First-principles data

## ordered Cd0.5Hg0.5S (space group P3m1, no. 156)
Stillinger-Weber (force field) results
volume: 25 Å³/atom

## PbSn2O3 (space group P4/nmm, no. 129)
DFT-LDA results
calculated lowest direct bandgap: 1.358 eV

## Co3Cu2 (space group P3m1, no. 156), -2% biaxial strain in the (0001) plane
MEAM (force field) results
strain energy: 9.940 meV atom⁻¹
average of the two in-plane principal stresses (tension taken as positive): -7.282 GPa

## Li2MnFeO4 (space group I-4m2), +2% uniaxial strain along [110]
DFT (PBE) results
DOS within ~0.2 eV of EF: 0.410 states/eV per atom
spin polarization near the Fermi level: -39.30 %
maximum site-projected spin moment: 3.803 μB
strain energy: 1.982 meV atom⁻¹
axial stress under uniaxial loading (tensile positive): 4.023 GPa

## Cs2PdF6 (space group Fm-3m, no. 225)
HSE06@PBE results
calculated lowest direct bandgap: 4.589 eV

## Ba3Ti2SnO9 (space group Cmmm, no. 65), -2% biaxial strain in the (001) plane
DFT (PBE) results
unit-cell edge length a: 5.654 Å
b-axis length: 16.96 Å
unit-cell edge length c: 4.158 Å
density ρ: 6.415 g/cm3
average nearest-neighbor distance: 2.152 Å
shortest bond length from O to its first coordination sphere: 1.948 Å

## Li2NbBiO6 (space group R-3, no. 148), +0.75% uniaxial strain along [0001]
DFT (PBEsol) results
volume: 11 Å³/atom

## TiMn3P4O16 (space group Pm, no. 6)
r2SCAN meta-GGA results
magnetic moment per atom: 0.5 μ_B/atom

## La2MoSbSe2 (space group P-4m2, no. 115)
DFT-LDA results
volume: 25 Å³/atom

## La3AgGeS7 (space group P6_3, no. 173)
DFT (PBE) results
calculated lowest direct bandgap: 2.033 eV
measured: band gap 2.5 eV (hexagonal)

## Mg2HfTiO6 (space group I4mm, no. 107)
DFT (PBEsol) results
enthalpy of formation: -2.9 eV/atom

## ordered Sn0.5Si0.5C (space group P-4m2, no. 115)
r2SCAN+rVV10 results
volume: 13 Å³/atom

## Re2VS4Se2, sheet, +2% biaxial strain in its plane
rev-vdW-DF2 results
remark: doubtful
work function φ: 4.2 eV

## moissanite-6H (silicon carbide), +3% uniaxial strain along [0001], other dimensions held
non-SCC DFTB (tight binding) results
strain energy: 10.24 meV atom⁻¹
axial stress under uniaxial loading (tensile positive): 6.060 GPa

## WMoS2Te2, sheet
r2SCAN meta-GGA results
unit-cell edge length a: 3.379 Å
b-axis length: 5.798 Å
average nearest-neighbor distance: 2.507 Å
thickness t measured between outermost atomic centres: 3.671 Å
shortest bond length from Mo to its first coordination sphere: 2.434 Å
d_max from Mo to its first coordination shell: 2.725 Å

## SnPtS4 (space group C2/m, no. 12)
r2SCAN+rVV10 results
enthalpy of formation: -0.6 eV/atom